DFT results

PET-OMat-S+D3(BJ) (machine-learned potential) gives MgSiN$_2$ in R3m (+3% biaxial (0001) strain at constant perpendicular cell length) a lowest optical phonon at the zone centre (negative if imaginary) of 224.6 cm⁻¹.